Formula  Space group  Functional  Formation energy from the elements [eV/atom]
Mg3ZnInAsSe4  R3m  r²SCAN  -1.10
AlCo3FeSi  P3m1  r²SCAN  -0.45
chalcopyrite As2BeSn  -  HSE06+D3  -0.23
FeGa2Al  P42/mnm  r²SCAN  -0.11
YSc3  Cmcm  r²SCAN  0.03
Ga2PSb  I-42d  HSE06  -0.35
MnAlAsO6  P312  r²SCAN+U  -2.07
B15KN18  Pm  r²SCAN+rVV10  -1.25
Al2PbTe4  Cccm  r²SCAN+rVV10  -0.51
HfTe4  P4/mcc  r²SCAN+rVV10  -0.58
Sc2Si3  Fdd2  r²SCAN  -0.60
Al3GeMgN5  C222_1  r²SCAN  -1.23